compound  symmetry  system  theory  remark  result
amorphous Ga2O3  -  O atom (bonded to 3 Ga at 1.84 to 1.90 Å) (the higher in coupling of 2 such), defect-free, quenched sample 6  r²SCAN  such values missed their lab check; a learned potential made the glass  electric quadrupole coupling constant C_Q of the O-17 nucleus 5.22 MHz; EFG tensor asymmetry 0.70
T-phase (P42/nmc) HfO2 (112) film with 8 layers of metal ions and vacuum on both sides  -  indexed with a = 3.6 Å, b = 3.6 Å, c = 5.2 Å, O adatoms in a peroxo configuration, 1 per 36 Å² cell on each face  PBEsol on r2SCAN+rVV10 geometries  not checked against measurements  absolute value of the vacuum-level discontinuity across the film 0.00 eV
alpha-Al2O3  -  Ag atom occupying an Al lattice site, spin state with total moment 0 μB for defect charge +2 and 1 μB for defect charge +1  HSE  such barriers missed their lab check, and real ones can be far lower  hole capture barrier E_b (classical, CCD, initial charge state q = +1) 0.01 eV; Marcus-theory energy barrier to hole capture, initial charge +1 0.02 eV
α-cristobalite SiO2(101) with a single-silanol surface concentration of 4.9 × 10¹⁴ cm⁻²  -  reaction O-Si(NMe2)3* + H2O → O-Si(NMe2)2(OH)* + HNMe2 (co-reactant's ligand exchange; following O-H* + Si(NMe2)4 → O-Si(NMe2)3* + HNMe2; the grafted Si is bonded to one O of the surface), slab area 1.63 nm² per cell  HSE06-D3(BJ)//r2SCAN+rVV10  r2SCAN+rVV10 missed its lab check on barriers  barrier height ΔE‡ referenced to the adsorbed reactant state 1.31 eV; saddle-point energy relative to the reactant asymptote 0.61 eV; E_a,rev (from adsorbed products) 1.43 eV
clean Ge(111)-(2×2) with adatoms  -  reaction Al(CH3)3(g) → Al(CH3)2* + CH3* (dissociative adsorption; Al(CH3)2 goes to the Ge rest atom and CH3 to the Ge adatom) at an adatom and the nearest rest atom (bare Ge and bare Ge), periodic surface cell, 1.66 nm²  transition-state theory on r2SCAN+rVV10  this method missed its lab check on barriers  log10(k/s⁻¹) from the adsorbed state at 300 °C 9.4; log10(k/s⁻¹) from the adsorbed state at 400 °C 9.8; log10(k/s⁻¹) from the adsorbed state at 500 °C 10.2
TiN  Fm-3m  cleavage through a sheet of V on Ti sites in the (100) plane, 2.79 V/nm² (1 per 4 in-plane primitive cells), charge-neutral cell, cleaved between planes 2.12 Å apart, Ti and N in the outermost layer of both faces  r²SCAN  -  unrelaxed separation energy at an opening displacement of 2.2 Å 3.379 J m⁻²; unrelaxed W_sep at large separation 3.669 J m⁻²
a-Ga-Zn-O (cation ratio Ga:Zn = 5:1)  -  O atom (neighbours Ga at 1.88 Å (which has 4 O), Ga at 1.90 Å (5 O), Ga at 1.91 Å (4 O); 2.16 Å from the defect) at an O vacancy (charge +2; the missing O was bonded to 2 Ga and 1 Zn; nearest metals Ga at 2.1 Å, Ga at 2.5 Å, Zn at 2.6 Å, Ga at 2.9 Å and Ga at 3.3 Å)  HSE06 on r2SCAN geometries  such values missed their lab check; a learned potential made the glass; includes a lasting rearrangement of the glass  electric quadrupole coupling constant C_Q of the O-17 nucleus 6.78 MHz; EFG tensor asymmetry 0.18
hydroxylated anatase TiO2(001) slab with 4.7 terminally bound OH per nm² of surface  -  surface O atom (bonded to H and 2 Ti; 0.9 Å below the adsorbate-free surface's top heavy atom) beside the adsorbed product of the step OH* + MeSO3H → O3SMe* + H2O, adsorption density 0.78 nm⁻²  PBEsol ΔSCF on r2SCAN+rVV10 geometries  its lab check passed, but had no case like this; the real surface's full reconstruction is left out; the product may have lower forms  O 1s binding energy (referenced to the vacuum level of the adsorbate-free surface, calibrated to one measured line) 536.76 eV; binding energy offset of the oxygen 1s photoemission peak from the substrate's own peak 1.07 eV
Si(111), with one OH on each top Si atom, after replacing 2.6 OH per nm² by Cl  -  removal of one surface atom as SiCl(g), 1.15 nm² cell  r2SCAN+rVV10  not checked against measurements; an upper bound  E_rem, lowest value among the sites found, any ligands sourced from the surface 6.27 eV
MgO  Fm-3m  N on O's site next to N on O's site, charge +3, spin 1/2, about C2v symmetry, nucleus: N with 1 N at 1.19 Å and 6 Mg at 2.17 to 2.54 Å, part of the defect and with the most spin  HSE  -  ¹⁴N Fermi contact hyperfine constant 8.50 MHz; nitrogen-14 anisotropic hyperfine parameter (A∥ − a)/2 26.5 MHz; quadrupolar coupling constant C_Q for nitrogen-14 3.73 MHz; asymmetry parameter of the electric-field-gradient (EFG) tensor 0.21; spin-up minus spin-down electron count in the atom's Voronoi cell 0.454 electrons; l = 0 projected spin population in the atom's PAW sphere 0.008 electrons
uncovered (110) face of molybdenum  -  F atom (bonded to Ti, and to Mo of the surface; one of 3 alike) of intact adsorbed TiF4, adsorption density 0.89 nm⁻²  r2SCAN ΔSCF on r2SCAN+rVV10 geometries  its lab check passed, but had no case like this  F 1s BE (vs. E_F, one-point calibration to experiment) 684.45 eV
tetragonal rutile SnO2  -  Ga atom occupying a Sn lattice site, charge state +1  r²SCAN  -  off-center displacement of Ga 0.33 Å